According to PBEsol on r2SCAN+rVV10 geometries, a short-circuited W(110)/Hf0.5Zr0.5O2(001)/W(110) capacitor with a polar Pca2_1 film (8 cation planes thick, ordered alloy, bcc W strained to fit the film, abrupt single-domain model, polarization counted from cubic fluorite, with V in place of all the outermost cations and 1/2 O added for each outermost cation at its top interface, polarized away from the top interface) (remark: not checked against measurements; sensitive to spin) has an E⊥ in the film (normal to the film plane, negative if opposing P) of -0.1 MV/cm.

According to PBEsol on r2SCAN+rVV10 geometries, a polar tetragonal (P4mm) PbTiO3(001) slab between the (001) faces of two short-circuited silver electrodes (16 cation planes thick, ending in TiO2 below and PbO above, fcc Ag strained to fit the film, abrupt single-domain model, polarized toward the top interface) (remark: not checked against measurements; the electrode is strained by up to 5.0%; sensitive to the k-mesh; a band edge is near the Fermi level in r2SCAN+rVV10, so carriers may spill into the film) has an E⊥ in the film (normal to the film plane, negative if opposing P) of -2.7 MV/cm.

At the r2SCAN+rVV10 level, a shorted capacitor of polar (Pca21) Hf0.5Zr0.5O2 (111) between Pt(111) electrodes (8 cation planes thick, ordered alloy, fcc Pt strained to fit the film, abrupt single-domain model, polarization counted from cubic fluorite) (remark: not checked against measurements; an electrode reconstructed) shows an E⊥ in the film (normal to the film plane, negative if opposing P) of -0.1 MV/cm.

According to LDA on r2SCAN+rVV10 geometries, a polar tetragonal (P4mm) KNbO3(001) slab between the (001) faces of two short-circuited rhodium electrodes (16 cation planes thick, ending in NbO2 below and KO above, fcc Rh strained to fit the film, abrupt single-domain model, polarized toward the top interface) (remark: not checked against measurements; sensitive to the k-mesh; a band edge is near the Fermi level in r2SCAN+rVV10, so carriers may spill into the film) has an E⊥ in the film (normal to the film plane, negative if opposing P) of -0.5 MV/cm.

According to PBEsol on r2SCAN+rVV10 geometries, a shorted MIM capacitor with a wurtzite Al0.67Sc0.33N(0001) dielectric and Pt(111) electrodes (8 cation planes thick, ordered alloy with zigzag chains of the rarer cation, fcc Pt strained to fit the film, abrupt single-domain model, with Nb in place of the metal of the electrode's first plane at its top interface, polarized toward the top interface) (remark: not checked against measurements; an electrode reconstructed) has an E⊥ in the film (normal to the film plane, negative if opposing P) of -0.8 MV/cm.

At the RPBE on r2SCAN+rVV10 geometries level, a shorted capacitor of polar (Pca21) ZrO2 (001) between Mo(110) electrodes (8 cation planes thick, bcc Mo strained to fit the film, abrupt single-domain model, polarization counted from cubic fluorite) (remark: not checked against measurements) shows an E⊥ in the film (normal to the film plane, negative if opposing P) of -0.1 MV/cm.

At the LDA on r2SCAN+rVV10 geometries level, a shorted capacitor of polar (Pca21) ZrO2 (001) between Al(111) electrodes (8 cation planes thick, fcc Al strained to fit the film, abrupt single-domain model, polarization counted from cubic fluorite) (remark: not checked against measurements; the electrode is strained by up to 6.5%) shows an E⊥ in the film (normal to the film plane, negative if opposing P) of 1.4 MV/cm.

At the RPBE on r2SCAN+rVV10 geometries level, a Pca2_1 Hf0.5Zr0.5O2(001) ferroelectric capacitor with Si-terminated CoSi2(001) electrodes under short-circuit boundary conditions (8 cation planes thick, ordered alloy, fluorite-type CoSi2 strained to fit the film, abrupt single-domain model, polarization counted from cubic fluorite, with 1 O added for each outermost cation at its top interface, polarized away from the top interface) (remark: not checked against measurements; the electrode is strained by up to 5.1%) shows an E⊥ in the film (normal to the film plane, negative if opposing P) of 0.4 MV/cm.

According to RPBE on r2SCAN+rVV10 geometries, an orthorhombic (Pca2_1) Hf0.5Zr0.5O2(001) ferroelectric capacitor with N-terminated VN(111) electrodes at zero bias (8 cation planes thick, ordered alloy, rock-salt VN strained to fit the film, abrupt single-domain model, polarization counted from cubic fluorite) (remark: not checked against measurements; an electrode reconstructed; sensitive to spin) has an E⊥ in the film (normal to the film plane, negative if opposing P) of 8.2 MV/cm.

According to RPBE on r2SCAN+rVV10 geometries, a RuAl(110)/Pca2_1-Hf0.5Zr0.5O2(001)/RuAl(110) heterostructure under short-circuit boundary conditions (8 cation planes thick, ordered alloy, CsCl-type RuAl strained to fit the film, abrupt single-domain model, polarization counted from cubic fluorite, with 1/2 H added for each outermost cation at its top interface, polarized toward the top interface) (remark: not checked against measurements) has an E⊥ in the film (normal to the film plane, negative if opposing P) of 1.6 MV/cm.

According to RPBE on r2SCAN+rVV10 geometries, a short-circuited TiN(111)/Al0.67Sc0.33N(0001)/TiN(111) capacitor with a wurtzite film and Ti-terminated electrodes (8 cation planes thick, ordered alloy with zigzag chains of the rarer cation, rock-salt TiN strained to fit the film, abrupt single-domain model, with Nb in place of the metal of the electrode's first plane at its top interface, polarized away from the top interface) (remark: not checked against measurements; the electrode is strained by up to 5.6%) has an E⊥ in the film (normal to the film plane, negative if opposing P) of 5.6 MV/cm.

According to TASK on r2SCAN+rVV10 geometries, a shorted capacitor of polar (Pca21) Hf0.5Zr0.5O2 (001) between O-ended RuO2(100) electrodes (10 cation planes thick, ordered alloy, rutile RuO2 strained to fit the film, abrupt single-domain model, polarization counted from cubic fluorite) (remark: not checked against measurements; sensitive to spin) has an E⊥ in the film (normal to the film plane, negative if opposing P) of -7.8 MV/cm.

According to RPBE on r2SCAN+rVV10 geometries, an orthorhombic (Pca2_1) Hf0.5Zr0.5O2(001) ferroelectric capacitor with Ti-terminated TiN(111) electrodes at zero bias (8 cation planes thick, ordered alloy, rock-salt TiN strained to fit the film, abrupt single-domain model, polarization counted from cubic fluorite, with 1/2 N added for each outermost cation at its top interface, polarized toward the top interface) (remark: not checked against measurements; a band edge is near the Fermi level in r2SCAN+rVV10, so carriers may spill into the film) has an E⊥ in the film (normal to the film plane, negative if opposing P) of -3.0 MV/cm.

At the r2SCAN+rVV10 level, a shorted MIM capacitor with a wurtzite Al0.67Sc0.33N(0001) dielectric and W(110) electrodes (8 cation planes thick, ordered alloy with zigzag chains of the rarer cation, bcc W strained to fit the film, abrupt single-domain model, with 1 N added for each outermost cation at its top interface, polarized away from the top interface) (remark: not checked against measurements; an electrode reconstructed) shows an E⊥ in the film (normal to the film plane, negative if opposing P) of -6.2 MV/cm.

At the RPBE on r2SCAN+rVV10 geometries level, a shorted capacitor of wurtzite Al0.75Y0.25N (0001) between Ni(111) electrodes (8 cation planes thick, ordered alloy with zigzag chains of the rarer cation, fcc Ni strained to fit the film, abrupt single-domain model) (remark: not checked against measurements) shows an E⊥ in the film (normal to the film plane, negative if opposing P) of 2.2 MV/cm.

According to TASK on r2SCAN+rVV10 geometries, a polar tetragonal (P4mm) BaTiO3(001) slab between the (001) faces of two short-circuited platinum electrodes (17 cation planes thick, ending in BaO, fcc Pt strained to fit the film, abrupt single-domain model, with Sr in place of all the outermost cations at its top interface, polarized away from the top interface) (remark: not checked against measurements) has an E⊥ in the film (normal to the film plane, negative if opposing P) of 0.9 MV/cm.

At the r2SCAN+rVV10 level, a shorted capacitor of tetragonal (P4mm) KNbO3 (001) between Ir(001) electrodes (16 cation planes thick, ending in NbO2 below and KO above, fcc Ir strained to fit the film, abrupt single-domain model, polarized toward the top interface, reached by spontaneous reversal from the opposite polarity) (remark: not checked against measurements; sensitive to the k-mesh; a band edge is near the Fermi level in r2SCAN+rVV10, so carriers may spill into the film) shows an E⊥ in the film (normal to the film plane, negative if opposing P) of -1.0 MV/cm.

According to RPBE on r2SCAN+rVV10 geometries, a shorted capacitor of polar (Pca21) HfO2 (001) between Ti(0001) electrodes (8 cation planes thick, hcp Ti strained to fit the film, abrupt single-domain model, polarization counted from cubic fluorite) (remark: not checked against measurements) has an E⊥ in the film (normal to the film plane, negative if opposing P) of -1.4 MV/cm.

At the r2SCAN+rVV10 level, a shorted capacitor of tetragonal (P42/nmc) ZrO2 (100) between Ta-ended TaN(111) electrodes (8 cation planes thick, clamped to the polar phase's lattice, pseudocubic indices, fourfold axis in the plane along the polar phase's long axis, rock-salt TaN strained to fit the film, abrupt single-domain model) (remark: not checked against measurements; an electrode reconstructed) shows an absolute value of the out-of-plane field Ez in the film of 1.2 MV/cm.

At the TASK on r2SCAN+rVV10 geometries level, a shorted capacitor of monoclinic (P21/c) HfO2 (001) between RuAl(110) electrodes (8 cation planes thick, clamped to the polar phase's lattice, twofold axis a along the polar phase's long axis, CsCl-type RuAl strained to fit the film, abrupt single-domain model) (remark: not checked against measurements) shows an absolute value of the out-of-plane field Ez in the film of 0.5 MV/cm.

According to r2SCAN+rVV10, a shorted Mo(110)/w-Al0.67Sc0.33N(0001)/Al(111) stack, listed bottom/film/top (8 cation planes thick, ordered alloy with zigzag chains of the rarer cation, bcc Mo and fcc Al strained to fit the film, abrupt single-domain model, polarized toward the top interface) (remark: not checked against measurements) has an E⊥ in the film (normal to the film plane, negative if opposing P) of 0.5 MV/cm.

According to LDA on r2SCAN+rVV10 geometries, a shorted capacitor of polar (Pca21) Hf0.5Zr0.5O2 (001) on Ti-ended TiN(111) and under Pd(111) (8 cation planes thick, ordered alloy, rock-salt TiN and fcc Pd strained to fit the film, abrupt single-domain model, polarization counted from cubic fluorite, polarized away from the top interface) (remark: not checked against measurements; the top electrode is strained by up to 5.4%; the film became distorted at an interface) has an E⊥ in the film (normal to the film plane, negative if opposing P) of -8.6 MV/cm.

According to PBEsol on r2SCAN+rVV10 geometries, a short-circuited capacitor of tetragonal P4mm PbZr0.5Ti0.5O3(001) with Ni-terminated NiAl(001) electrodes (16 cation planes thick, ending in (Zr,Ti)O2 below and PbO above, ordered alloy, CsCl-type NiAl strained to fit the film, abrupt single-domain model, polarized away from the top interface) (remark: not checked against measurements; carriers spilled into the film in r2SCAN+rVV10, so barriers and fields reflect a pinned band edge, not the interface) has an E⊥ in the film (normal to the film plane, negative if opposing P) of -5.2 MV/cm.

According to TASK on r2SCAN+rVV10 geometries, a shorted capacitor of wurtzite Al0.67Sc0.33N (0001) on Pt(111) and under Nb-ended NbN(111) (8 cation planes thick, ordered alloy with zigzag chains of the rarer cation, fcc Pt and rock-salt NbN strained to fit the film, abrupt single-domain model, polarized toward the top interface) (remark: not checked against measurements; the top electrode is strained by up to 5.0%; a band edge is near the Fermi level in r2SCAN+rVV10, so carriers may spill into the film) has an E⊥ in the film (normal to the film plane, negative if opposing P) of -9.0 MV/cm.